According to optB86b-vdW, cubic bismuth titanium oxide Bi12TiO20 [I23] has a compression modulus of 61 GPa.